First-principles data

r2SCAN+rVV10 run on a free-standing (100) film of 7 cation layers cut from polar orthorhombic (Pca21) HfO2, polar axis c, bare (remark: not checked against measurements) finished: mean cation q_Bader (cation layer 1 from the surface, two-face average) = 2.58 e, mean cation q_Bader (cation layer 2 from the surface, two-face average) = 2.66 e, mean cation q_Bader (cation layer 3 from the surface, two-face average) = 2.66 e, mean cation q_Bader (cation layer 4 from the surface, two-face average) = 2.66 e
r2SCAN+rVV10 run on free-standing ZrO2 slab (parent phase: cubic Fm-3m, orientation: (110), cation layers: 8), clean slab (remark: not checked against measurements; the film left that phase as it relaxed, and what it became depends on the search) finished: mean cation q_Bader (cation layer 1 from the surface, two-face average) = 2.61 e, mean cation q_Bader (cation layer 2 from the surface, two-face average) = 2.66 e, mean cation q_Bader (cation layer 3 from the surface, two-face average) = 2.67 e, mean cation q_Bader (cation layer 4 from the surface, two-face average) = 2.69 e
r2SCAN+rVV10 run on free-standing (001) slab of tetragonal (P42/nmc) Hf0.5Zr0.5O2 with 6 cation layers, orientation given for a 3.6 Å × 3.6 Å × 5.2 Å cell, alternating hafnium and zirconium planes, 2×1 lateral cell, bare surfaces (remark: not checked against measurements; it may have no barrier to the lower form; only metastable) finished: mean cation q_Bader (cation layer 1 from the surface, two-face average) = 2.60 e, mean cation q_Bader (cation layer 2 from the surface, two-face average) = 2.66 e, mean cation q_Bader (cation layer 3 from the surface, two-face average) = 2.67 e